DFT results

[RPBE ΔSCF on r2SCAN+rVV10 geometries] adsorbate-free Ir(111), surface Ir atom (bonded to 9 Ir, and to N of the adsorbate; 0.1 Å above the adsorbate-free surface's top heavy atom; one of 2 alike) beside intact adsorbed SiMe2(NMe2)2, coverage 0.98 per nm² (remark: its lab check passed, but had no case like this): core-level Ir 4f7/2 binding energy (from the Fermi level, calibrated to one measured line) = 60.58 eV, core-level Ir 4f7/2 binding-energy shift (relative to the substrate's own line) = -0.23 eV